Computed values

Formula & Symmetry & Functional & Calculated minimum direct band gap [eV] \\
\hline
Cs₉In₅As₈ & Ccce & r2SCAN+rVV10 & 0.92 \\